Computed values

With scalar-relativistic LDA, we obtain for an isolated pair of neutral O and Au atoms (lowest electronic state found, relative to the separate atoms) (remark: not checked against measurements) a two-body interaction energy at 0.5 Å separation of 957.7 eV, a two-body interaction energy at 0.6 Å separation of 520.8 eV, a two-body interaction energy at 0.7 Å separation of 291.7 eV, a two-body interaction energy at 0.8 Å separation of 168.6 eV, a two-body interaction energy at 0.9 Å separation of 99.08 eV and a two-body interaction energy at 1 Å separation of 57.81 eV.
Calculations on the isolated neutral Be–Cl diatomic system (lowest electronic state found, relative to the separated-atom limit) with scalar-relativistic ωB97M-V (remark: not checked against measurements) yield a two-body interaction energy at 1.3 Å separation of 1.555 eV, a two-body interaction energy at 1.4 Å separation of -1.067 eV and a two-body interaction energy at 1.5 Å separation of -2.628 eV.
Calculations on the isolated neutral Sb–Te diatomic system (lowest electronic state found, relative to the separated-atom limit) with scalar-relativistic r²SCAN (remark: not checked against measurements) yield a two-body interaction energy at 0.35 Å separation of 9642.7 eV, a two-body interaction energy at 0.4 Å separation of 6753.9 eV, a two-body interaction energy at 0.45 Å separation of 4898.7 eV, a two-body interaction energy at 0.5 Å separation of 3629.4 eV, a two-body interaction energy at 0.6 Å separation of 2051.4 eV and a two-body interaction energy at 0.7 Å separation of 1208.1 eV.
Calculations on the isolated neutral S–Tc diatomic system (lowest electronic state found, relative to the separated-atom limit) with scalar-relativistic r²SCAN (remark: not checked against measurements) yield a two-body interaction energy at 0.6 Å separation of 727.8 eV, a two-body interaction energy at 0.7 Å separation of 444.7 eV and a two-body interaction energy at 0.8 Å separation of 277.6 eV.
With scalar-relativistic r²SCAN, we obtain for the isolated neutral Se–Ag diatomic system (lowest electronic state found, relative to the separated-atom limit) (remark: not checked against measurements) a two-body interaction energy at 2.2 Å separation of -2.070 eV.
Calculations on the isolated neutral Ca–Tc diatomic system (lowest electronic state found, relative to the separated-atom limit) with scalar-relativistic MP2 (remark: not checked against measurements) yield a two-body interaction energy at 0.7 Å separation of 521.3 eV, a two-body interaction energy at 0.8 Å separation of 307.1 eV, a two-body interaction energy at 0.9 Å separation of 183.4 eV, a two-body interaction energy at 1 Å separation of 113.2 eV, a two-body interaction energy at 1.1 Å separation of 71.07 eV and a two-body interaction energy at 1.2 Å separation of 44.96 eV.
With scalar-relativistic CCSD(T), we obtain for an isolated pair of neutral H and V atoms (lowest electronic state found, relative to the separate atoms) (remark: not checked against measurements) a two-body interaction energy at 1.2 Å separation of -0.049 eV and a two-body interaction energy at 1.3 Å separation of -1.109 eV.
Calculations on a pair of neutral Be atoms in vacuum (lowest electronic state found, relative to the separated-atom limit) with scalar-relativistic r²SCAN (remark: not checked against measurements) yield a two-body interaction energy at 0.6 Å separation of 42.22 eV, a two-body interaction energy at 0.7 Å separation of 28.69 eV, a two-body interaction energy at 0.8 Å separation of 20.71 eV, a two-body interaction energy at 0.9 Å separation of 15.39 eV, a two-body interaction energy at 1 Å separation of 11.46 eV and a two-body interaction energy at 1.1 Å separation of 8.419 eV.
Calculations on the isolated neutral O–Ti diatomic system (lowest electronic state found, relative to the separated-atom limit) with scalar-relativistic r²SCAN (remark: not checked against measurements) yield a two-body interaction energy at 0.4 Å separation of 787.4 eV, a two-body interaction energy at 0.45 Å separation of 581.9 eV, a two-body interaction energy at 0.5 Å separation of 427.9 eV and a two-body interaction energy at 0.6 Å separation of 227.3 eV.
Calculations on an isolated pair of neutral V and Ga atoms (lowest electronic state found, relative to the separate atoms) with scalar-relativistic Hartree-Fock (remark: not checked against measurements) yield a two-body interaction energy at 0.6 Å separation of 643.5 eV, a two-body interaction energy at 0.7 Å separation of 377.7 eV, a two-body interaction energy at 0.8 Å separation of 237.3 eV, a two-body interaction energy at 0.9 Å separation of 154.2 eV, a two-body interaction energy at 1 Å separation of 100.8 eV and a two-body interaction energy at 1.1 Å separation of 65.65 eV.
With scalar-relativistic MP2, we obtain for an isolated pair of neutral Ba and Bi atoms (lowest electronic state found, relative to the separate atoms) (remark: not checked against measurements) a two-body interaction energy at 0.45 Å separation of 6808.3 eV, a two-body interaction energy at 0.5 Å separation of 4962.3 eV, a two-body interaction energy at 0.6 Å separation of 2753.6 eV, a two-body interaction energy at 0.7 Å separation of 1610.2 eV, a two-body interaction energy at 0.8 Å separation of 996.4 eV and a two-body interaction energy at 0.9 Å separation of 631.9 eV.
With scalar-relativistic MP2, we obtain for an isolated pair of neutral Pd and Hg atoms (lowest electronic state found, relative to the separate atoms) (remark: not checked against measurements) a two-body interaction energy at 1.5 Å separation of 34.69 eV, a two-body interaction energy at 1.6 Å separation of 22.07 eV, a two-body interaction energy at 1.8 Å separation of 8.123 eV, a two-body interaction energy at 2 Å separation of 2.253 eV, a two-body interaction energy at 2.2 Å separation of -0.006 eV and a two-body interaction energy at 2.4 Å separation of -0.714 eV.
With scalar-relativistic MP2, we obtain for the isolated neutral Mg–Br diatomic system (lowest electronic state found, relative to the separated-atom limit) (remark: not checked against measurements; the basis may hold a barely bound electron too tightly) a two-body interaction energy at 0.6 Å separation of 507.1 eV.
Calculations on the isolated neutral Tc–Cd diatomic system (lowest electronic state found, relative to the separated-atom limit) with scalar-relativistic r²SCAN (remark: not checked against measurements) yield a two-body interaction energy at 0.35 Å separation of 8224.8 eV, a two-body interaction energy at 0.4 Å separation of 5637.5 eV, a two-body interaction energy at 0.45 Å separation of 4019.5 eV, a two-body interaction energy at 0.5 Å separation of 2969.1 eV, a two-body interaction energy at 0.6 Å separation of 1702.4 eV and a two-body interaction energy at 0.7 Å separation of 990.9 eV.
Calculations on the isolated neutral Lu–W diatomic system (lowest electronic state found, relative to the separated-atom limit) with scalar-relativistic r²SCAN (remark: not checked against measurements; lacks spin-orbit coupling, which matters here) yield a two-body interaction energy at 1.1 Å separation of 153.2 eV, a two-body interaction energy at 1.2 Å separation of 93.32 eV, a two-body interaction energy at 1.3 Å separation of 57.17 eV, a two-body interaction energy at 1.4 Å separation of 34.52 eV, a two-body interaction energy at 1.5 Å separation of 20.41 eV and a two-body interaction energy at 1.6 Å separation of 11.80 eV.
Calculations on the isolated neutral Ne–Hg diatomic system (lowest electronic state found, relative to the separated-atom limit) with scalar-relativistic LDA (remark: not checked against measurements) yield a two-body interaction energy at 2 Å separation of 1.546 eV, a two-body interaction energy at 2.2 Å separation of 0.666 eV, a two-body interaction energy at 2.4 Å separation of 0.263 eV, a two-body interaction energy at 2.6 Å separation of 0.081 eV, a two-body interaction energy at 2.8 Å separation of 0.003 eV and a two-body interaction energy at 3 Å separation of -0.025 eV.
With scalar-relativistic Hartree-Fock, we obtain for an isolated pair of neutral Cu and La atoms (lowest electronic state found, relative to the separate atoms) (remark: not checked against measurements) a two-body interaction energy at 1.3 Å separation of 41.94 eV, a two-body interaction energy at 1.4 Å separation of 27.69 eV, a two-body interaction energy at 1.5 Å separation of 18.46 eV, a two-body interaction energy at 1.6 Å separation of 12.47 eV, a two-body interaction energy at 1.8 Å separation of 6.037 eV and a two-body interaction energy at 2 Å separation of 3.196 eV.
With scalar-relativistic PBE0, we obtain for the isolated neutral Co–Te diatomic system (lowest electronic state found, relative to the separated-atom limit) (remark: not checked against measurements) a two-body interaction energy at 1.3 Å separation of 40.01 eV, a two-body interaction energy at 1.4 Å separation of 25.22 eV, a two-body interaction energy at 1.5 Å separation of 15.02 eV, a two-body interaction energy at 1.6 Å separation of 8.377 eV, a two-body interaction energy at 1.8 Å separation of 1.251 eV and a two-body interaction energy at 2 Å separation of -1.577 eV.
Calculations on an isolated pair of neutral K and La atoms (lowest electronic state found, relative to the separate atoms) with scalar-relativistic PBE0 (remark: not checked against measurements) yield a two-body interaction energy at 1.2 Å separation of 84.50 eV, a two-body interaction energy at 1.3 Å separation of 59.63 eV, a two-body interaction energy at 1.4 Å separation of 42.52 eV, a two-body interaction energy at 1.5 Å separation of 30.63 eV, a two-body interaction energy at 1.6 Å separation of 22.11 eV and a two-body interaction energy at 1.8 Å separation of 11.59 eV.
Calculations on an isolated pair of neutral H and Rb atoms (lowest electronic state found, relative to the separate atoms) with scalar-relativistic ωB97M-V (remark: not checked against measurements) yield a two-body interaction energy at 0.05 Å separation of 7143.8 eV, a two-body interaction energy at 0.07 Å separation of 4477.6 eV, a two-body interaction energy at 0.1 Å separation of 2630.4 eV, a two-body interaction energy at 0.125 Å separation of 1835.0 eV, a two-body interaction energy at 0.15 Å separation of 1335.8 eV and a two-body interaction energy at 0.2 Å separation of 769.7 eV.
Calculations on an isolated pair of neutral Rb and Xe atoms (lowest electronic state found, relative to the separate atoms) with scalar-relativistic MP2 (remark: not checked against measurements) yield a two-body interaction energy at 0.9 Å separation of 398.8 eV, a two-body interaction energy at 1 Å separation of 269.6 eV, a two-body interaction energy at 1.1 Å separation of 188.5 eV, a two-body interaction energy at 1.2 Å separation of 134.1 eV, a two-body interaction energy at 1.3 Å separation of 96.77 eV and a two-body interaction energy at 1.4 Å separation of 70.80 eV.
With scalar-relativistic CCSD(T), we obtain for the isolated neutral Co–Br diatomic system (lowest electronic state found, relative to the separated-atom limit) (remark: not checked against measurements) a two-body interaction energy at 0.9 Å separation of 169.5 eV, a two-body interaction energy at 1 Å separation of 102.2 eV, a two-body interaction energy at 1.1 Å separation of 63.12 eV, a two-body interaction energy at 1.2 Å separation of 38.86 eV, a two-body interaction energy at 1.3 Å separation of 23.71 eV and a two-body interaction energy at 1.4 Å separation of 13.99 eV.
With scalar-relativistic LDA, we obtain for an isolated pair of neutral Li and Cl atoms (lowest electronic state found, relative to the separate atoms) (remark: not checked against measurements) a two-body interaction energy at 1.2 Å separation of 5.477 eV, a two-body interaction energy at 1.3 Å separation of 1.619 eV, a two-body interaction energy at 1.4 Å separation of -1.023 eV and a two-body interaction energy at 1.5 Å separation of -2.781 eV.
With scalar-relativistic MP2, we obtain for the isolated neutral As–In diatomic system (lowest electronic state found, relative to the separated-atom limit) (remark: not checked against measurements) a two-body interaction energy at 1.3 Å separation of 44.10 eV, a two-body interaction energy at 1.4 Å separation of 28.09 eV, a two-body interaction energy at 1.5 Å separation of 17.72 eV, a two-body interaction energy at 1.6 Å separation of 10.89 eV, a two-body interaction energy at 1.8 Å separation of 3.405 eV and a two-body interaction energy at 2 Å separation of 0.314 eV.